DFT results

Within HSE06 hybrid DFT, Zr substituting for In (site 2 of 2) in Zn3In2Se6 (space group R3) (1 in 6) is found to have a calculated largest gap near EF of 1.689 eV, a calculated HOMO-LUMO gap of 0.000 eV, a net μ_spin per cell of 1 Bohr magnetons and a largest single-site spin moment (m_max) of 0.336 Bohr magnetons.
Within mTASK, chalcopyrite ZnSnP2 (space group I-42d) is found to have a calculated largest gap near EF of 2.018 eV and a calculated HOMO-LUMO gap of 2.018 eV. As measured, it has a band gap of 1.66 eV (chalcopyrite, at Γ).
The point defect F_O (site 1 of 4) in V2Cu3O8 (space group P2_1/c, No. 14) (site fraction 1/16) was studied in r2SCAN meta-GGA (remark: not the ground state), where its calculated largest gap near EF equals 0.692 eV and its calculated HOMO-LUMO gap equals 0.000 eV. Measurements on undoped V2Cu3O8 (phase not stated) find a band gap of 2.28 eV (hydrothermal sample, PVP-assisted).
Within HISS, ordered Ge0.8Si0.2 (space group Cm, No. 8) is found to have a calculated largest gap near EF of 1.365 eV and a calculated HOMO-LUMO gap of 1.365 eV. Experiment gives Ge0.8Si0.2 (alloy, Fd-3m) a band gap of 0.86 eV (single crystal).